Computed values

β-Si3N4 (space group P63/m), P on Si's site next to P on Si's site, charge +1, spin 1/2, about C1 symmetry, nucleus: Si with 4 N at 1.72 to 1.75 Å, 5.99 Å from the atom with the most spin; r2SCAN on HSE06 geometries (remark: this charge is never the stable one); Voronoi spin population of the atom: 0.009 electrons
clean (0001) facet of Ru, tetrakis(ethylmethylamido)hafnium adsorbed on a full inhibitor layer of butanethiol (bound by BuSH → C4H9S* + ½ H2; 5.7 per nm²), 1.57 nm² surface unit cell; rev-vdW-DF2//r2SCAN+rVV10 (remark: not checked against measurements); adsorption energy for molecular (undissociated) adsorption, negative if favorable: -0.58 eV
formation of [PdCl₃(OH)]²⁻(aq) and H⁺(aq) from [PdCl₃(H₂O)]⁻(aq); PBE0-D3(BJ)/SMD//B3LYP-D4 with no outer waters and a literature proton hydration energy (remark: the same calculation in ωB97M-V/SMD missed its lab check; the method's mean absolute error on like measurements is 4.1 log units); ionisation constant pKa at 25 °C: 12.5
polar orthorhombic (Pca21) ZrO₂, coherent (nucleation-free) switching with polar-spacer role reversal, (001) film, -2% biaxial strain; r2SCAN+rVV10; average anion displacement relative to the cations: 0.611 Å; effective charge per anion over the polarization reversal path: -2.04 e
F-bearing a-Al₂O₃ in a rearranged geometry after 1:2 exchange of O for F at 2.7 O sites/nm², surface unit cell of 1.11 nm²; r2SCAN+rVV10 (remark: one patch of a glass that a learned potential made); change in the vacuum level from the unmodified surface, with potentials aligned deep in the slab: 0.26 eV
the gas-phase dissociative ionization e⁻ + CHClBr2 → CClBr2 + H⁺ + 2 e⁻; CCSD(T)//ωB97X-D3(BJ); Eth (thermochemical, 0 K): 17.57 eV
SiFI_ads → SiI_ads + F_ads on silicon-terminated CoSi₂(111); optB88-vdW//rev-vdW-DF2 (remark: not checked against measurements); reaction energy with each species adsorbed separately: 0.26 eV
hydroxylated α-cristobalite SiO₂(101) (single silanols, 4.9 OH/nm²), C atom (in C8H22HfN3; bonded to 3 H and C; one of 4 alike) of the adsorbed product of the step O-Hf(NEt2)3* + NH3 → O-Hf(NH2)(NEt2)2* + HNEt2 (earlier: Hf(NEt2)4 binds at O-H and loses NEt2 as HNEt2), adsorbed at a surface density of 0.61 × 10¹⁴ per cm²; HSE06 ΔSCF on r2SCAN+rVV10 geometries (remark: its lab check passed, but had no case like this; the product may have lower forms); C 1s XPS binding energy referred to the vacuum level of the surface before adsorption and calibrated to a single measured peak: 289.94 eV
hydrogen interstitial in low-density a-InGaZnO₄ with a density of 5.24 g cm⁻³, 168-atom model no. 1; DD-PBE0 (remark: a learned potential made the glass; not checked against measurements); (+1/-1) transition level below the conduction band minimum (most stable site for each charge state, hydride only for charge -1): 0.14 eV; +1/-1 transition level depth below the conduction band edge, from the global-minimum site of each charge state: 0.49 eV
interstitial oxygen in a monoclinic HfO₂(010) stack between TiN(001) electrodes, enriched by 7.5 O per nm², at an areal concentration of 9.4 × 10¹³ cm⁻² in the electrode's outer atomic plane at interface 2; HSE06 hybrid DFT (remark: one site in one model; the defect moves or rebonds away from this site; includes a wider rearrangement of the stack; not checked against measurements); defect formation energy at the electrode Fermi level, referenced to O₂ molecules: -2.27 eV
vacuum-separated HfO₂ (100) slab containing 6 cation planes and constructed from the non-centrosymmetric orthorhombic structure (space group Pca2_1), polarization along c, HCl adsorbed on both sides, 2 per side per 25 Å² surface cell; HSE06 on r2SCAN+rVV10 geometries (remark: not checked against measurements); surface energy per unit area (mean of both faces, relative to the crystal and free HCl at 0 K): 0.08 J m-2; total energy referenced to the bulk monoclinic (P21/c) crystal and isolated HCl molecules at T = 0 K: 93.6 meV per cation; polymorph energy of the bulk from which the slab was cut, measured from the monoclinic (P21/c) bulk: 72.4 meV per cation; energy of adsorption on the initially bare film, per HCl (negative when energetically favoured): -1.139 eV
the aqueous cleavage of the Ge-O bond of Ge(OH)3-OSiH3 (a cluster model of SiGe's oxide) by H2SO4, 3 further explicit waters, etchant at 1 mol/L, its parts already together, associative path; r2SCAN-D4/SMD//B3LYP-D4 (remark: this method missed its lab check); ΔG(separated reactants → adduct IM3) at 25 °C: 25.9 kJ mol⁻¹; fourth transition-state free energy with respect to infinitely separated reactants (germanium–oxygen bond cleavage, 25 °C): 38.5 kJ mol⁻¹; ΔGPC relative to isolated reactants (T = 25 °C): 32.9 kJ mol⁻¹
surface reaction CH₃CCH_ads → CH₃CC_ads + H_ads on single-crystal Rh(111); harmonic transition-state theory on rev-vdW-DF2 (remark: this method missed its lab check on barriers); log10(kf/s⁻¹) at 200 °C: 4.7; log10(kf/s⁻¹) at 300 °C: 6.3; log10(kf/s⁻¹) at 400 °C: 7.4; log10 of the reverse rate constant in s⁻¹ at 300 °C, per site at unit coverages: 7.4; common logarithm of the reaction probability per molecule striking the surface from the gas at 300 °C: 0.0
isolated neutral N–Ge diatomic system, lowest state found, impact parameter b = 0, vs. Ecm; scalar-relativistic CCSD(T) (remark: not checked against measurements); minimum approach distance at an energy of 1000 eV: 0.3838 Å; minimum approach distance at an energy of 3000 eV: 0.2391 Å
the aqueous cleavage of the Si-N bond of Si(OH)3-N(SiH3)2 (a cluster model of silicon nitride) by HF with acetic acid, 3 further explicit waters, etchant at 1 mol/L, its parts already together, an alternative to the lowest path found, associative path; ωB97M-V/C-PCM//B3LYP-D4 (remark: this method missed its lab check; ωB97M-V's Si-N barriers are far below those from measured etch rates); activation free energy at 25 °C (largest rise from the reactants or any earlier minimum): 66.2 kJ mol⁻¹
single H2O inserted into amorphous In-Ga-Zn oxide (3:1:2 cation ratio) as an intact molecule or an OH pair, at a site beside a void where it rests at charge 0 as two hydroxyls, with O bonded to In at 2.19 Å, In at 2.21 Å, In at 2.27 Å, and O bonded to Zn at 2.03 Å, In at 2.10 Å, Fermi level at the conduction band minimum, against water vapour; r2SCAN meta-GGA (remark: a learned potential made the glass; not checked against measurements, and a related check on crystals missed; without dispersion; one site in one model; includes a lasting rearrangement of the glass); formation energy of the defect in the 0 charge state: -1.41 eV